Calculated properties

With ωB97M-V/SMD//B3LYP-D4, we obtain for rupture of the Si-N bond of Si(NH2)F2-NHSiH3 (cluster model of silicon nitride) in aqueous solution by the anion HO2⁻ with its O-O bond kept (3 added explicit waters, c(etchant) = 1 mol/L, associative path instead of the lowest path located) (remark: this method missed its lab check; ωB97M-V's Si-N barriers are far below those from measured etch rates) a ΔG‡(25 °C, largest rise from reactants or any earlier minimum) of 45.1 kJ mol⁻¹.